First-principles data

According to r2SCAN+rVV10 on rev-vdW-DF2 geometries, an ordered monolayer of the carboxylic acid C13H23F3O2 (R-COOH → RCOO* + ½ H2, R = 12,12,12-trifluorododecyl) on (111) face of bare rhodium (4.02 molecules per nm², 1 per cell) (remark: not checked against measurements) has an average reaction energy per adsorbate (uncoated surface and gas as reference, negative = favourable) of -2.09 eV and a surface work function prior to functionalisation of 5.24 eV.